B2GP-PLYP-D3(BJ)//ωB97X-D3(BJ) run on the gas-phase ion-pair formation e⁻ + AlFI → AlF⁺ + I⁻ + e⁻ (remark: not checked against measurements) finished: thermochemical threshold energy at 0 K = 8.16 eV
HSE06 ΔSCF run on amorphous SiO2 on amorphous InGaZnO4 (model 2), In atom (bonded to 5 O at 2.03 to 2.34 Å; 2.4 Å from the defect's centre; 1.4 Å into the amorphous InGaZnO4 from the interface) at an O vacancy (charge +2; 0.4 Å into the amorphous SiO2 from the interface) in a stack (remark: atoms' shifts narrowly missed their lab check; one small model of the interface; includes a wider rearrangement of the stack) finished: core-level In 3d binding-energy shift (relative to the same atom without the defect) = 1.08 eV
r²SCAN+rVV10 run on t-phase Hf0.5Zr0.5O2 (P42/nmc) with 3.12% Co (cation-site basis) and 1.56% compensating O vacancies (O-site basis), no applied stress, one SQS realization with cell contents Zr16Hf15CoO63 (remark: the cell is held, and may deform if free) finished: effective polar phonon frequency = 174 cm-1
rev-vdW-DF2 run on reaction Mo((CH3)3CN)2(N(CH3)2)2* → Mo(CH3C(CH2)(CH3)N)((CH3)3CN)(N(CH3)2)2* + H* on Mo(110) precovered with 9.1 O per nm², lateral cell area: 1.75 nm² finished: C-H distance in the transition state (breaking bond) = 1.62 Å, magnitude of the transition state's imaginary frequency (rigid slab) = 1030 cm-1, net Bader charge on the adsorbate in the transition state = -1.26 e, zero-point correction to the forward barrier = -0.14 eV
transition-state theory with Eckart tunneling on CCSD(T)//ωB97X-D3(BJ) run on reaction of SiHCl3 with HI to form SiCl3I and H2 in the gas phase (remark: the same calculation in ωB97M-V missed its lab check on rates; its basis overbinds saddles with such heavy atoms, so the barrier is probably too low) finished: log10 of the rate constant in cm³ molecule⁻¹ s⁻¹ (100 °C, high-pressure limit) = -40.2, log10 of the rate constant in cm³ molecule⁻¹ s⁻¹ (200 °C, high-pressure limit) = -34.5, log10 of the rate constant in cm³ molecule⁻¹ s⁻¹ (300 °C, high-pressure limit) = -30.7, log10 of the rate constant in cm³ molecule⁻¹ s⁻¹ (400 °C, high-pressure limit) = -28.0
DFT (PBEsol) run on asymmetric 25.3° tilt grain boundary about [0001], (1 -1 0 0)/(7 -4 -3 0) in hcp Ru (remark: not checked against measurements) finished: grain boundary energy = 2.21 J/m²
HSE06 hybrid DFT run on substitutional F at the O site in a-InGaZnO with In:Ga:Zn = 4:1:1, O position, pre-defect bond distances (Å): 1.98 (Ga), 2.05 (Zn), 2.11 (In), 2.21 (In) (remark: a learned potential made the glass; not checked against measurements; one site in one model; may include the glass's own relaxation) finished: transition level below conduction band (+1/-1) = -0.79 eV
r²SCAN-D4//ωB97X-D3(BJ) run on the gas-phase dissociative ionization e⁻ + C2H5Cl → CH2ClCH2⁺ (rearranged) + H + 2 e⁻, parent molecule: chloroethane finished: thermochemical threshold energy at 0 K = 11.77 eV
PBE0-D3(BJ)//ωB97X-D3(BJ) run on reaction ScCl3(OH2)(g) + e⁻ → ScCl3⁺(g) + H2O(g) + 2e⁻ (remark: not checked against measurements) finished: thermochemical threshold energy at 0 K = 11.93 eV
optB88-vdW//rev-vdW-DF2 run on Ta(NH2)F3* dissociation to Ta(NH2)F2* + F* over ε-TaN(10-11) with N termination (remark: the same calculation in rev-vdW-DF2 missed its lab check) finished: activation barrier from the adsorbed reactant = 0.62 eV
RPA@PBEsol//r²SCAN+rVV10 run on SiH3(NMe2) adsorbed on Si(100)-(2×1), with one H on each dimer atom, coverage 0.85 per nm², intact (remark: not checked against measurements) finished: adsorption energy (negative if bound) = -0.27 eV
rev-vdW-DF2 run on CH3CH2CH2 adsorbed on Si-terminated TiSi(210) (axes b < c < a) (remark: this method missed its lab check) finished: formation energy (against CH4(g) and H2(g)) = 1.56 eV